Compound & Symmetry & Functional & DOS within ~0.2 eV of E$_{F}$ [states/eV per atom] & Average v$_{F}$ [10⁵ m/s] & Spin polarization near the Fermi level [%] & G$_{Hill}$ [GPa] & Young's modulus (Voigt–Reuss–Hill average) [GPa] & C11 [GPa] \\
\hline
Ir-Co-Pt compound IrCo$_{2}$Pt & R-3m, no. 166 & GGA-PBEsol & 1.418 & 3.145 & -16.06 & 137.6 & 349.6 & 501.5 \\